DFT results

SiO2 (amorphous, dried, strained and exposed Si, free OH: 1.4/nm²), C atom (bonded to 2 H and 2 C; one of 2 alike) of intact adsorbed trimethyl(pyrrolidino)silane, θ = 0.69 nm⁻² by r2SCAN ΔSCF on r2SCAN+rVV10 geometries (remark: not checked against measurements; one small patch, and a learned potential made the glass; the surface is metastable, as it has a lower form) → core-level C 1s binding-energy shift (relative to C bonded to 2 H and 2 C in gaseous SiMe3(NC4H8)) 0.32 eV, initial-state part of the C 1s shift (relative to C bonded to 2 H and 2 C in gaseous SiMe3(NC4H8)) 1.06 eV, final-state (screening) part of the C 1s shift (relative to C bonded to 2 H and 2 C in gaseous SiMe3(NC4H8)) -0.74 eV